Simulation summary

r2SCAN on HSE06 geometries run on alpha-Al2O3 in R-3c, Zn on Al's site next to Zr on Al's site, charge -1, spin 1/2, about C1 symmetry, nucleus: Zr with 6 O at 1.96 to 2.23 Å, part of the defect and with the most spin finished: net spin on the atom (in its Voronoi cell) = 0.698 electrons
ωB97M-V/SMD//B3LYP-D4 run on Nb-N bond breaking by aqueous HCl etchant on surface-oxidized Nb nitride (surface cluster model NbO(OH)₂-NHNbO(OH)₂), 3 more waters included explicitly, 1 mol dm⁻³ etchant with its components already associated, metal first takes up the new ligand (remark: this method missed its lab check; the metal has fewer neighbors than in many solids, so may react far more easily than its film; the metal may hold too few waters; ωB97M-V's barriers on metals are below measured ones; forms with a further bridge, which can be much lower, were left out) finished: gas-phase electronic part of the Gibbs energy barrier at 25 °C = 2.0 kJ/mol, continuum solvation part of the Gibbs energy barrier at 25 °C = 39.9 kJ/mol, zero-point part of the Gibbs energy barrier at 25 °C = -8.6 kJ/mol, thermal enthalpy part of the Gibbs energy barrier at 25 °C = 0.0 kJ/mol, entropic (-TΔS) part of the Gibbs energy barrier at 25 °C = -0.8 kJ/mol
LAK on r2SCAN geometries run on a-In–Ga–Zn–O with cation ratio In:Ga:Zn = 4:2:3, In atom (neighbours O at 2.06, 2.07, 2.11, 2.11 and 2.45 Å; nearest metal Zn at 3.19 Å; 5.25 Å from the defect) at an O vacancy holding one H (charge 0; as H on metal; the missing O was bonded to 3 In and 1 Zn; nearest metals In at 1.9 Å, In at 2.4 Å, Zn at 2.5 Å, In at 2.6 Å and Zn at 3.6 Å) (remark: not checked against measurements; a learned potential made the glass; it may ionize in a larger cell; the isotropic part lacks core polarization; this form is never the stable one in HSE06) finished: isotropic ¹¹⁵In hyperfine coupling = 154 MHz, principal ¹¹⁵In hyperfine value (smallest in size) = 151 MHz, principal ¹¹⁵In hyperfine value (middle in size) = 152 MHz, principal ¹¹⁵In hyperfine value (largest in size) = 160 MHz
PBEsol (partly with r2SCAN force constants) + T-matrix and Boltzmann transport run on 4H-SiC in P63mc, H on C's site, 4H polytype, quasi-cubic (k) C site, charge -1, H relaxed off the site, no free-carrier scattering, 1e20 defects/cm³, averaged over directions (remark: the same calculation in r2SCAN missed its lab check on dopants that give free carriers; the defect's scattering is probably a little low; from a small supercell, whose images affect the defect strongly; rough, as a distortion around the defect is nearly unstable) finished: lattice thermal conductivity at 200 K = 135 W/(m K), lattice thermal conductivity at 400 K = 83.3 W/(m K), lattice thermal conductivity at 600 K = 63.8 W/(m K)
LC-ωPBE-D3(BJ)/SMD//B3LYP-D4 run on Si-Br hydrolysis (aq., HF-assisted, Si(SiH₃)₃-Br cluster for post-halogen-etch Si), 3 added explicit waters, c(etchant) = 1 mol/L, along the associative path (remark: this method missed its lab check; the change with temperature is unreliable; another of the molecules may react from a side branch more easily; rough, as its top isn't a saddle) finished: log10 of the Eyring rate per bond in s⁻¹ (80 °C, 1 mol/L of etchant) = 5.7
CCSD(T)//ωB97X-D3(BJ) run on gaseous HfF4(C2H4), name: (ethylene)tetrafluorohafnium (remark: not checked against measurements) finished: vertical ionization energy = 11.96 eV, adiabatic ionization energy (the cation is in loosely held pieces) = 10.38 eV, adiabatic electron affinity = 1.16 eV, anion vertical detachment energy = 2.61 eV
r2SCAN+rVV10//rev-vdW-DF2 run on N(CH₃)₃ adsorbed on Al-terminated D023-ZrAl₃(110) (remark: the same calculation in rev-vdW-DF2 missed its lab check on binding energies) finished: harmonic free energy of adsorption at 10 Pa (200 °C) = 0.02 eV, harmonic free energy of adsorption at 10 Pa (300 °C) = 0.27 eV, harmonic free energy of adsorption at 10 Pa (400 °C) = 0.52 eV
r2SCAN on r2SCAN+rVV10 geometries run on bare, distorted (100) surface of cubic TaN, intact adsorbed SiH3(NiPr2), surface concentration Γ = 0.65 nm⁻² (remark: the thin slab distorts; the surface is metastable, as it has a lower form; at best metastable, as a reacted form is lower) finished: work function with the adsorbate = 2.98 eV